DFT results

With PBEsol+SOC, we obtain for RuIn$_{2}$ in P4/mmm, no. 123 a calculated energy gap of 0.00 eV.
Calculations on CsNaCd$_{2}$P$_{2}$ in P$\bar{3}$m1, no. 164 with mBJ yield a calculated energy gap of 1.38 eV.